First-principles data

Calculations on V3Si5C8 (P3m1) with MACE-MPA-0 (machine-learned potential) yield a lowest ω_opt(Γ) (< 0 if imaginary) of 65.68 cm^-1. With MACE-MPA-0 (machine-learned potential), we obtain for Ta3Sb2 (R-3m) a lowest ω_opt(Γ) (< 0 if imaginary) of 31.79 cm^-1.